Simulation summary

We ran harmonic phonons (r²SCAN+U, with PBEsol+U's Born charges) on hematite (Fe2O3) and found that its square root of the one-axis MSD of iron atoms at 298 K calculated with r²SCAN+U is 0.064 angstrom and its phonon band centre of Fe (r2SCAN with a Hubbard U correction) is 249 cm⁻¹.